Computed values

*CH2CO + *O → *CHCO + *OH on Rh(111) by harmonic transition-state theory on RPBE//rev-vdW-DF2 (remark: a lower path, on which other bonds change too, may exist) → log10 of the site-normalized forward rate constant in s⁻¹ at unit coverages, 200 °C 1.1, log10 of the site-normalized forward rate constant in s⁻¹ at unit coverages, 300 °C 3.4, log10 of the site-normalized forward rate constant in s⁻¹ at unit coverages, 400 °C 4.9, log10 of the reverse reaction rate per site in s⁻¹ at unit coverages and 300 °C 2.4
pair of neutral Ar and Ru atoms in vacuum, lowest electronic state found, relative to the separate atoms by scalar-relativistic MP2 (remark: not checked against measurements) → interaction potential at an internuclear distance of 0.3 Å 5612.8 eV, interaction potential at an internuclear distance of 0.35 Å 3895.1 eV, interaction potential at an internuclear distance of 0.4 Å 2703.9 eV, interaction potential at an internuclear distance of 0.45 Å 1935.7 eV, interaction potential at an internuclear distance of 0.5 Å 1426.3 eV, interaction potential at an internuclear distance of 0.6 Å 823.3 eV
InGaZnO4 quenched into the amorphous state at 270 K ps⁻¹, In atom (with a share of the trapped electrons; neighbours O at 2.15, 2.16, 2.27, 2.34 and 2.37 Å; nearest metal Ga at 2.60 Å; 2.34 Å from the defect) at an O vacancy holding one H (charge -1; as H on metal; the missing O was bonded to 1 In, 1 Ga and 2 Zn; nearest metals Ga at 1.9 Å, Zn at 2.1 Å, In at 2.3 Å, Ga at 2.4 Å and Zn at 2.5 Å) by r2SCAN (remark: such values missed their lab check, which had only other elements; a learned potential made the glass; metals trap two of the electrons, and in HSE06 such forms are almost never as stable as charge +1) → indium-115 quadrupolar coupling C_Q 256 MHz, ηQ 0.65
rutile GeO2 (P4_2/mnm), missing germanium atom, charge -2, spin 1, about Ci symmetry, nucleus: Ge with 6 O at 1.77 to 1.95 Å, 3.5 Å from the atom with the most spin, mean of 2 alike by HSE06 (remark: the isotropic part lacks core polarization) → ⁷³Ge hyperfine principal value A1 (ordered by increasing magnitude) 0.56 MHz, ⁷³Ge hyperfine principal value A2 (ordered by magnitude) 0.63 MHz, principal component of A(⁷³Ge) with the largest absolute value 0.67 MHz
single copper adatom on the (110) surface of tantalum whose outermost layer is 25 at.% copper by r2SCAN+rVV10 (remark: the added element's arrangement is assumed) → shortest adatom–Ta bond length at the saddle point of the hop with the lowest activation energy 2.51 Å, vertical distance above the clean surface's outermost atom at the saddle of the minimum-barrier hop 2.00 Å, Bader charge at the transition state for the most favourable hop -0.40 e, magnitude of the Hirshfeld atomic spin population N↑ − N↓ of the adatom at the easiest hop's saddle point 0.00 μ_B
hydroxylated α-Al2O3(0001), with 15.3 bridging OH per nm², band of the antisymmetric C-H stretch of CH3 bonded to O (5 modes per cell) at the reacting site after the step O-H* + Hf(OMe)4 → O-Hf(OMe)3* + MeOH, 1.4 nm² cell by r2SCAN+rVV10 (remark: such values missed their lab check in r2SCAN+rVV10; the product may have lower forms) → lower end of the band's harmonic frequency range 2997 cm⁻¹, highest harmonic frequency in the band 3027 cm⁻¹, harmonic IR band position for out-of-plane polarization 3004 cm⁻¹, infrared absorption wavenumber (harmonic approx., in-plane field) 3019 cm⁻¹
Hf(NMe2)4 adsorbed on bare monoclinic HfO2(001), coverage 0.95 per nm², intact by r2SCAN+rVV10 (remark: partly dissociated, with a bond stretched by over 18%; the clean slab may have lower forms) → adsorption-induced deformation energy of the surface 1.24 eV, adsorbate distortion energy 3.09 eV, adsorbate-slab interaction energy, excluding deformation energies -9.38 eV, change in nonlocal dispersion energy on adsorption -1.13 eV
clean tungsten (110) surface, reaction Mo(PhEt)2 → C16H19Mo* + H* (by C-H scission; Mo(PhEt)2 = bis(ethylbenzene)molybdenum) at a full inhibitor layer of (dimethylamino)trimethylsilane (bound by SiMe3(NMe2) → SiC5H14N* + ½ H2; 2.0 per nm²), less one molecule per cell,, 1.48 nm² cell, gas at 10 Pa by transition-state theory on optB88-vdW//r2SCAN+rVV10 (remark: not checked against measurements; with estimated vibrations) → Arrhenius parameter Ea for the rate constant from the adsorbed state at 250 °C 0.11 eV, log10 of the surface reaction rate constant relative to the adsorbed state, k in s⁻¹, T = 250 °C 12.0, log10(k_−1/s⁻¹) for the reverse step at 250 °C 4.6
Si(100)-(2×1), with one Cl on each dimer atom, etch step (*Ge)2SiCl2 + Cl2(g) → (*Ge)SiCl3 + *GeCl (Cl2 breaking the Si-Ge back bond; once the site has reacted with 1 Cl2; Ge in place of three of the site's Si neighbours), 1.18 nm² cell by HSE06-D3(BJ)//r2SCAN+rVV10 (remark: not checked against measurements; includes the strain of a crowded layer) → initial-state adsorption energy E_ads (negative values indicate binding) -0.22 eV, reaction energy from the separated reactants to the product -2.42 eV
tetragonal ZrO2, lead dopant on a zirconium site, with the pure elements as reservoirs by r2SCAN with HSE06 band edges (remark: not checked against measurements) → formation energy (EF = Eg/2) 8.65 eV, thermodynamically stable charge state at EF = E_VBM + Eg/2 0.00 e
4H-SiC (space group P6₃mc) in which P replaces 6.25% of the Si atoms (3.0×10²¹ cm⁻³), periodic array of neutral dopants, site beside 4 C (quasi-cubic), at the undoped r2SCAN lattice, site symmetry 3m, no spin-orbit coupling by HSE06 on r2SCAN geometries (remark: not checked against measurements; another form is close in energy, and other methods may prefer it) → doping-induced shift of the lowest level of the split conduction band edge -0.295 eV, spectral weight of the lowest level formed by splitting of the conduction band edge Ec 32 %, conduction band edge shift ΔEc on doping (second-lowest split level) -0.215 eV, spectral weight carried by the second-lowest level arising from the conduction-band-edge splitting 42 %, shift ΔE of the third-lowest CBM-derived level upon doping 0.041 eV, spectral weight of the third-lowest level into which the conduction band edge splits 25 %
a-SiO2 (4.1 OH/nm²), reaction OctPO3H2 → C8H18O3P* + H* (by O-H scission, opening one of the surface's Si-O bonds; OctPO3H2 = octylphosphonic acid), 2.90 nm² cell by HSE06-D3(BJ)//r2SCAN+rVV10 (remark: not checked against measurements; one patch of a glass that a learned potential made; the slab has a lower form) → reaction energy to the adsorbed products, relative to the separated reactants -2.05 eV
adsorbate-free Mo(110), Hf atom (bonded to 4 I, and to 4 Mo of the surface) of intact adsorbed HfI4, coverage 0.89 per nm² by PBEsol ΔSCF on r2SCAN+rVV10 geometries (remark: its lab check passed, but had no case like this; partly dissociated, with a bond stretched by over 18%; its calibration, in a metal, may not carry over; less sure for a transition metal in a compound) → Hf 4f7/2 core-level binding energy relative to EF (calibrated against one experimental peak) 15.01 eV
distorted form of the adsorbate-free c-TaN(100) surface, N atom (bonded to 2 C and Si, and to Ta of the surface; one of 2 alike) of intact adsorbed SiMe2(NMe2)2, coverage 0.65 per nm² by r2SCAN on r2SCAN+rVV10 geometries (remark: the thin slab distorts; the surface is metastable, as it has a lower form; partly dissociated, with a bond stretched by over 18%) → Bader charge on N in the ground state -1.36 e
AlN (P6_3mc), ordered alloy with Sc substituting for 1 of 4 Al atoms, wurtzite structure, neutral Al3ScN4 cell of symmetry P3m1, Sc fills whole (0001) planes, in tension along [0001], other stresses relaxed by r2SCAN → transverse strain along [2-1-10] at 1% tensile strain -0.3 %, transverse strain along [2-1-10] at 2.5% tensile strain -0.6 %, transverse strain along [2-1-10] at 5% tensile strain -1.1 %, transverse strain along [2-1-10] at 7.5% tensile strain -1.4 %, transverse strain along [2-1-10] at 10% tensile strain -1.7 %, transverse strain along [2-1-10] at 12.5% tensile strain -1.9 %
amorphous In-Ga-Zn oxide (In:Ga:Zn = 5:1:6), Zn atom (bonded to 3 O; to 4 O without the defect; 3.18 Å from the defect) at an O vacancy holding two H (charge +2; as one H on metal and a hydroxyl; the missing O was bonded to 1 In, 1 Ga and 1 Zn; nearest metals Zn at 1.7 Å, Ga at 2.0 Å, In at 2.8 Å, Zn at 3.3 Å and Zn at 3.3 Å) by HSE06 on r2SCAN geometries (remark: such values missed their lab check; a learned potential made the glass) → electric quadrupole interaction constant C_Q(⁶⁷Zn) 50.7 MHz
Pb segregated at the Σ5 (210)[001] symmetric tilt grain boundary in fcc Cu, substituting for Cu 2.6 Å from the boundary plane, one solute atom per 0.86 nm² by r2SCAN (remark: this method missed its lab check) → segregation energy relative to a substitutional site in bulk Cu (negative = favorable segregation) -0.23 eV
reaction Cu(CH3CH(CH2)CH3)* → Cu(CH3C(CH2)CH3)* + H* on Al-terminated θ-CuAl2(001) by r2SCAN+rVV10//rev-vdW-DF2 (remark: this method puts whole depositions too far uphill) → surface reaction energy ΔE, each adsorbate in its own cell 0.14 eV
gas-phase reaction Si(OMe)3(Me-amd) → Si(OMe)2(Me-amd) + OMe, Me-amd: N,N'-dimethylacetamidinato by a collision-limit estimate on CCSD(T)//PBE0-D3(BJ) (remark: not checked against measurements) → upper-limit estimate of log10(k∞ / s⁻¹) at T = 200 °C -32.0, upper-limit estimate of log10(k∞ / s⁻¹) at T = 300 °C -23.0, upper-limit estimate of log10(k∞ / s⁻¹) at T = 400 °C -16.7
clean ruthenium (0001) surface, reaction [C2H3O2]* + HfI4 → I* + [C2H3O2]HfI3* at a full inhibitor layer of acetic acid (bound by AcOH → C2H3O2* + ½ H2; 7.6 per nm²), less one molecule per cell,, 1.57 nm² cell by rev-vdW-DF2//r2SCAN+rVV10 (remark: not checked against measurements; a higher saddle may lie on the way; the top may be a constrained point on the way into the layer) → ETS relative to the separated reactants 0.23 eV
one-layer-thick MoS2 with 0.7 × 10¹⁴ S atoms/cm² each replaced by 2 O, removal of one surface atom as SO(g), 1.40 nm² cell by HSE06//r2SCAN+rVV10 (remark: not checked against measurements; an upper bound) → removal energy at the easiest site found, with any ligands taken from the surface 3.49 eV
TaI4 adsorbed on Al-terminated Al3Ta(110) by rev-vdW-DF2 → minimum Ta-Ta bond length between adsorbate and surface 2.70 Å, smallest bond length between Ta of the adsorbate and Al of the surface 2.93 Å, smallest bond length between I of the adsorbate and Al of the surface 2.73 Å, longest tantalum-iodine bond length in the adsorbate 2.96 Å
amorphous SiO2 on β-Ga2O3(010), O atom (bonded to 2 Si at 1.61 to 1.62 Å with an angle of 140°; 6.2 Å into the amorphous SiO2 from the interface) in a stack by HSE06 (remark: one small model of the interface) → ground-state IAO charge of O -0.92 e
gas-phase dissociation SiMe2(OH)2 → SiMe(OH)2 + CH3 by B2GP-PLYP-D3(BJ)//ωB97X-D3(BJ) (remark: not checked against measurements) → BDE at 0 K 3.96 eV
a-In2O3, O atom (bonded to 3 In at 2.07 to 2.13 Å) (the higher in coupling of 2 such), defect-free, quenched sample 2 by LAK on r2SCAN geometries (remark: such values missed their lab check; a learned potential made the glass) → NQCC C_Q for ¹⁷O 5.30 MHz
gas-phase reaction AlI3 → AlI2 + I by a collision-limit estimate on ωB97M-V//PBE0-D3(BJ) with Lindemann falloff (remark: not checked against measurements) → decadic logarithm of the maximum rate coefficient in s⁻¹ at 300 °C in 100 Pa of N2 -15.3
W substituting for Ti at the (011) twin boundary in C54 TiSi2, 0.88 solute atoms per nm², with a the shortest axis and c the longest by PBEsol (remark: not checked against measurements; the solute's site lies off the boundary plane) → segregation energy at the most favorable site relative to the corresponding bulk TiSi2 site, negative if segregating 0.09 eV
F–H bond scission of HF* to F* + H* over the Si termination of TaSi2(10-12) by r2SCAN+rVV10//rev-vdW-DF2 (remark: not checked against measurements) → surface reaction energy ΔE, each adsorbate in its own cell -1.49 eV
gas-phase ion-pair dissociation e⁻ + Ta(O)H2 → Ta(O)H⁺ + H⁻ + e⁻ by PBE0-D3(BJ)//ωB97X-D3(BJ) (remark: not checked against measurements; a ground state's spin is unsure) → reaction threshold energy from thermochemistry at 0 K 10.38 eV
the reaction SiH2F2* → SiH2F* + F* on Si-terminated IrSi(011) (axes b < a < c) by r2SCAN+rVV10//rev-vdW-DF2 (remark: the same calculation in rev-vdW-DF2 missed its lab check; the path may rise further; only an estimate, as no saddle converged) → activation energy (Ea) relative to the adsorbed reactant state 0.37 eV, saddle-point energy with respect to the gaseous reactant 0.03 eV
Ga-doped wurtzite Al0.75Sc0.25N with Ga on 16.7% of cation sites, (0001) film at -3% biaxial strain, one quasi-random Al28Sc12Ga8N48 cell, uniform polarization reversal through the layered hexagonal structure by LDA → half the switched polarization along c 137.4 μC cm⁻²
one Cr atom on suspended single-layer 1H-MoSe2 with two vertically aligned Se vacancies, one per face by RPBE on r2SCAN+rVV10 geometries (remark: not checked against measurements; assumes that the spin changes freely) → barrier to cross the sheet from its landing position 1.89 eV